DFT results

We ran PBEsol on HSE06 geometries on an yttrium-for-germanium substitution next to a silicon-for-germanium substitution (Y_Ge–Si_Ge) in α-quartz GeO2 (charge 0, spin 1/2, about C1 symmetry, nucleus: Ge with 4 O at 1.73 to 1.74 Å, 4.42 Å from the atom with the most spin) (remark: a lower, rearranged state exists) and found that its ⁷³Ge NQCC (eQV_zz/h) is 6.89 MHz and its net spin within the atom's Voronoi cell is 0.000 electrons.